[RPBE] (30-31)/[1-210] symmetric tilt GB in hcp Ru, loaded normal to the GB at 0 K, lateral dimensions fixed, 60-site bicrystal, minimum width 2.7 Å, GB spacing 12 Å, 450 eV cutoff, strain relative to the clean bicrystal length, tension positive (remark: a lower structure of the boundary may exist; the cell's two boundaries interact; not fully relaxed): normal traction at 15% strain = 17.1 GPa
[DD-r2SCAN] corundum (aluminium oxide), Ge_Al-V_O, total magnetization (μB): 0 for q = +1, 1 for q = 0 (remark: such barriers missed their lab check, and real ones can be far lower): electron capture barrier Eb (classical, CCD, initial charge state q = +1) = 0.75 eV, Marcus electron-capture barrier, q = +1 = 0.52 eV
[rev-vdW-DF2//r2SCAN+rVV10] otherwise clean GaAs(110), reaction C2H5* + H* → C2H6(g) (recombinative desorption) at two top atoms that face each other across a trough (Ga-C2H5 and As-H), 1.35 nm² cell (remark: r2SCAN+rVV10 missed its lab check on barriers): E_act = 0.99 eV, reverse barrier from the adsorbed products = 1.84 eV
[HSE06-D3(BJ)//r2SCAN+rVV10] MgF2(110) surface, reaction Mg* + 2 F* + 2 THF(g) → Mg vacancy + MgF2(THF)2(g) at a top Mg atom (originally bonded to 5 F), surface area of 1.58 nm² per cell (remark: not checked against measurements): energy change of the overall reaction per etched atom = 3.62 eV
[r2SCAN with half a core hole] a-Ga-Zn-O (cation ratio Ga:Zn = 1:2), O atom (neighbours Zn at 1.85 Å (which has 4 O), Zn at 1.88 Å (4 O), Zn at 1.89 Å (4 O)), pristine, quenched model 7, 1 eV broadening, energies calibrated against the measured ZnO peak (remark: not checked against measurements; a learned potential made the glass): absolute height of the 1st of 2 peaks in the oxygen K-edge absorption spectrum = 1.11 Mb, O K-edge XAS intensity at the top of peak 2 of 2 (as a cross section) = 0.57 Mb
[r2SCAN+rVV10//rev-vdW-DF2] the reaction Hf(HCl)Cp2NCl* → HfCp2NCl* + HCl* on Hf/N-terminated HfN(100) (remark: the same calculation in rev-vdW-DF2 missed its lab check; a reactant or product has no intact minimum): activation energy from the adsorbed reactant = 0.01 eV
[DD-RSH-CAM] cubic calcium difluoride, Nb_Ca defect: shortest Nb–F bond length, q = +3 = 1.94 Å, distance of the Nb atom from the lattice site, charge +3 = 0.00 Å, shortest Nb–F bond length, q = +2 = 2.04 Å, distance of the Nb atom from the lattice site, charge +2 = 0.02 Å, shortest Nb–F bond length, q = +1 = 2.19 Å, distance of the Nb atom from the lattice site, charge +1 = 0.00 Å
[rev-vdW-DF2] pristine (-111) facet of monoclinic-phase ZrO2, ordered monolayer of C6H6O (R-OH → RO* + H*, R = phenyl, H* on a surface anion), 1-molecule cell, 2.25 molecules/nm²: avg. no. of bonds to substrate = 2 per molecule, adsorbate–surface O–Zr bond length = 2.09 Å, adsorbate–surface C–Zr bond length = 2.83 Å
[r2SCAN ΔSCF on HSE06 geometries] amorphous HfO2 on amorphous InGaZn4O7, Hf atom (bonded to 6 O at 2.02 to 2.35 Å and 1 F at 2.17 Å; bonded to the added F; 2.9 Å into the amorphous HfO2 from the interface) at an O vacancy with added F (charge +1; 1.8 Å into the amorphous HfO2 from the interface) in a stack (remark: atoms' shifts narrowly missed their lab check; one small model of the interface; the frozen core made Hf's shifts 21% too large in test molecules): Hf 4f XPS peak shift toward higher binding energy from the average position inside the amorphous HfO2 before the defect is introduced = 0.27 eV
[r²SCAN] extra Fe atom in OSG (SiCOH) in which one quarter of the bridges are CH2, charge state 0, averaged over the lowest-energy site in each cell (remark: the glass is a bond-switching model): net atomic charge of Fe from Bader analysis = 1.06 e, N↑ − N↓ = 4 Bohr magnetons
[HSE06 on r2SCAN geometries] a-In-Ga-O (cation ratio In:Ga = 1:5), Ga atom (bonded to 5 O; 3.87 Å from the defect) at interstitial H (charge -1; as a hydroxyl; nearest metals Ga at 2.6 Å, Ga at 2.6 Å, Ga at 2.7 Å, Ga at 2.8 Å and Ga at 3.0 Å) (remark: such values missed their lab check; a learned potential made the glass; metals trap two of the electrons, and in HSE06 such forms are almost never as stable as charge +1; includes a lasting rearrangement of the glass): ⁷¹Ga QCC (C_Q) = 29.2 MHz
[detailed balance with unit sticking on rev-vdW-DF2] adsorbed CH3OH on θ-CuAl2(101) with mixed Al/Cu termination (remark: this method missed its lab check on binding energies): log10(k_des/s⁻¹) at 200 °C = 8.8, log10(k_des/s⁻¹) at 300 °C = 10.0, log10(k_des/s⁻¹) at 400 °C = 10.9